DFT results

* Cu4B4TeSe7 (P1), gap: HSE06, wavelength: 450, period: 100, width: 30, height: 150: r2SCAN with the gap of HSE06, with independent particles index of refraction of the film at 450 nm 3.35, imaginary part of the film's refractive index at 450 nm 0.01
* LiBaSb (P63/mmc), gap: HSE06, wavelength: 450, period: 123, width: 37, height: 185: r2SCAN with the gap of HSE06, with independent particles index of refraction of the film at 450 nm 3.45, imaginary part of the film's refractive index at 450 nm 1.79